We ran mBEEF on InBN₂ (space group P4̄m2, No. 115) (uniaxial strain ε = +1.5% along [001]) and found that its elastic strain energy is 2.230 meV per atom and its σ_uniaxial (tensile > 0) is 4.994 GPa. When AlNbO₄ (aluminium niobate) (space group Pnc2, No. 30) (uniaxial strain ε = +2.4% along [100]) is calculated with PBEsol, the elastic strain energy is 5.455 meV per atom and the σ_uniaxial (tensile > 0) is 7.255 GPa. We ran PBEsol on strontium dicarbide-I (-1.5% biaxial strain parallel to (001)) and found that its elastic strain energy is 3.658 meV per atom and its average in-plane stress (σ_xx + σ_yy)/2 (tensile > 0) is -1.980 GPa. We ran rVV10 on HfZrTiS6 (space group Cm) (+1.2% uniaxial strain along [010]) and found that its elastic strain energy is 1.227 meV per atom and its σ_uniaxial (tensile > 0) is 1.486 GPa. When Ag₂ZrCl₆ (space group R3̄, No. 148) (+2% biaxial strain parallel to (0001)) is calculated with rVV10, the elastic strain energy is 2.289 meV per atom and the average in-plane stress (σ_xx + σ_yy)/2 (tensile > 0) is 0.687 GPa. We ran MEAM (force field) on zinc-blende aluminum nitride (strained +3.6% in shear between [001] and [110]) and found that its elastic strain energy is 4.130 meV per atom and its shear stress component is 3.538 GPa. When Rb₂AuCuSe₂ (space group C2/m, No. 12) (uniaxial strain ε = +1% along [100]) is calculated with r2SCAN, the elastic strain energy is 0.299 meV per atom and the σ_uniaxial (tensile > 0) is 0.278 GPa. We ran SCAN+rVV10 on alpha-As2Te3 (space group C2/m) (+1% biaxial strain in the (001) plane) and found that its elastic strain energy is 0.940 meV per atom and its average in-plane stress (σ_xx + σ_yy)/2 (tensile > 0) is 0.558 GPa. When Sn₂PtSe₆ (space group P3̄1m, No. 162) ((0001) plane strained biaxially by +1.5%, remaining dimensions unchanged) is calculated with r2SCAN+rVV10, the elastic strain energy is 5.305 meV per atom and the average in-plane stress (σ_xx + σ_yy)/2 (tensile > 0) is 2.180 GPa. When BiRhI₆ (space group C2, No. 5) (under uniaxial strain of -2.25% in the [100] direction, other dimensions fixed) is calculated with r2SCAN+D3(BJ), the elastic strain energy is 1.788 meV per atom and the σ_uniaxial (tensile > 0) is -0.677 GPa. When ZrHfNbN₃ (space group P3m1, No. 156) (-2.25% biaxial strain parallel to (0001)) is calculated with PBEsol (remark: doubtful), the elastic strain energy is 17.36 meV per atom. We ran Stillinger-Weber (force field) on ZnCdSSe (space group Cm) (-0.5% biaxial strain in the (001) plane) and found that its elastic strain energy is 0.456 meV per atom and its average in-plane stress (σ_xx + σ_yy)/2 (tensile > 0) is -0.605 GPa.